First-principles data

We ran r2SCAN+rVV10 on the reaction O-HfCl3* + H2O → O-HfCl2(OH)* + HCl (co-reactant's ligand exchange; following O-H* + HfCl4 → O-HfCl3* + HCl; the grafted Hf is bonded to one O and one OH of the surface) on α-cristobalite SiO<sub>2</sub>(101) with single silanols (one OH per surface Si) at 4.9 per nm² (lateral cell area of 1.63 nm²) and found that its length of the newly formed Hf-O bond in the product is 1.91 Å.
When the reaction HfCp2Cl2 → Hf(C5H5)2Cl* + Cl* (HfCp2Cl2 = dichlorobis(cyclopentadienyl)hafnium) on amorphous Ta<sub>2</sub>O<sub>5</sub> surface with an OH density of 4.7 nm⁻² (slab cell with a surface area of 1.27 nm²) is calculated with r2SCAN+rVV10 (remark: one patch of a glass that a learned potential made; the slab has a lower form), the Hf–O bond length of the newly formed bond in the product is 2.09 Å and the Cl–Ta bond length of the newly formed bond in the product is 2.35 Å.